Within r2SCAN, TlPt2Se3 (P-3m1) is found to have a m_n* parallel to the (001) plane of 0.35 m_0 and a c-axis electron effective mass of 0.53 m_0.
BaZnO2 (R-3m) was studied in r2SCAN, where its m_n* parallel to the (001) plane equals 0.67 m_0 and its c-axis electron effective mass equals 0.52 m_0.